When LuMnSb (R3m) is calculated with r²SCAN, the crystal density is 8.60 g cm⁻³, the atomization energy per atom is 3.65 eV per atom and the N(EF) is 0.678 per eV per atom. We ran r²SCAN on Cr2Ir2C (R-3m) and found that its crystal density is 14.58 g cm⁻³, its energy relative to competing phases is 123 meV/atom, its atomization energy per atom is 5.84 eV per atom and its N(EF) is 0.58 per eV per atom. When ZnGa2O4 spinel is calculated with r²SCAN, the crystal density is 6.18 g cm⁻³, the energy relative to competing phases is -54 meV/atom and the atomization energy per atom is 4.66 eV per atom. Experimentally, it has a density of 6.08 g/cm³ (spinel, X-ray density). When Mg2Rh5SiB2 (P4/mbm) is calculated with r²SCAN, the crystal density is 8.23 g cm⁻³, the energy relative to competing phases is -102 meV/atom, the atomization energy per atom is 5.52 eV per atom and the N(EF) is 0.18 per eV per atom. When Li2IrSb (F-43m) is calculated with r²SCAN, the crystal density is 9.05 g cm⁻³, the energy relative to competing phases is 72 meV/atom, the atomization energy per atom is 3.67 eV per atom and the N(EF) is 0.44 per eV per atom. When Th3N4 (R-3m) is calculated with r²SCAN, the crystal density is 10.50 g cm⁻³ and the atomization energy per atom is 7.12 eV per atom. Measurements on it find a density of 10.5 g/cm³ (rhombohedral, theoretical density). When CaY2CBr4 (P-3m1) is calculated with r²SCAN, the crystal density is 4.18 g cm⁻³, the energy relative to competing phases is 46 meV/atom and the atomization energy per atom is 4.70 eV per atom. We ran r²SCAN on IrO3 (R-3c) and found that its crystal density is 9.37 g cm⁻³, its energy relative to competing phases is 110 meV/atom, its atomization energy per atom is 4.52 eV per atom and its N(EF) is 0.44 per eV per atom. When Nb2Co2GaSb (P-4m2) is calculated with r²SCAN, the crystal density is 8.37 g cm⁻³ and the atomization energy per atom is 4.99 eV per atom. We ran GGA-PBE on CaIrB (Cmce) and found that its crystal density is 7.40 g cm⁻³, its energy relative to competing phases is 31 meV/atom, its atomization energy per atom is 5.70 eV per atom and its N(EF) is 0.32 per eV per atom. We ran r²SCAN on MgAgAl (Amm2) and found that its crystal density is 4.85 g cm⁻³, its energy relative to competing phases is 18 meV/atom, its atomization energy per atom is 2.85 eV per atom and its N(EF) is 0.26 per eV per atom. When Li2NiRuAs2 (Pmc21) is calculated with r²SCAN, the crystal density is 6.13 g cm⁻³, the energy relative to competing phases is 30 meV/atom, the atomization energy per atom is 3.86 eV per atom and the N(EF) is 0.39 per eV per atom. We ran r2SCAN+rVV10 on Ta2Ge (I4/mcm) and found that its crystal density is 14.49 g cm⁻³, its atomization energy per atom is 7.27 eV per atom and its N(EF) is 0.58 per eV per atom. When RbF2 (I4/mmm) is calculated with r2SCAN+rVV10, the crystal density is 3.58 g cm⁻³ and the atomization energy per atom is 2.92 eV per atom. When LuRuZn2 (Fm-3m) is calculated with r²SCAN, the crystal density is 10.49 g cm⁻³, the atomization energy per atom is 3.59 eV per atom and the N(EF) is 1.11 per eV per atom. We ran r2SCAN+rVV10 on Pt2OCl2 (I41/amd) and found that its crystal density is 7.79 g cm⁻³ and its atomization energy per atom is 3.99 eV per atom.